Calculated properties

| Compound | Space group | Case | Functional | Result |
|---|---|---|---|---|
| Ti₃V₂Cr₃ | Immm, orthorhombic | - | GGA-PBEsol | volume 13.4 Å^3/atom |
| AuAg₆ | R-3m, rhombohedral | at a pressure of 10 GPa | AM05 | mean density of states in a window of roughly ±0.2 eV centred on E_F 0.268 states/eV per atom |
| V₅Sb₄ | I4/m, tetragonal | - | GGA-PBEsol | formation energy per atom -0.18 eV atom⁻¹ |
| Ir₂CoPdSi₂ | P3m1, trigonal | with the lattice vectors of Ir₂CoNiSi₂ | HISS | mean density of states in a window of roughly ±0.4 eV centred on E_F 0.274 states/eV per atom; spin polarisation of the electronic states near the Fermi level -3.31 %; largest atomic spin magnetic moment 2.100 μ_B |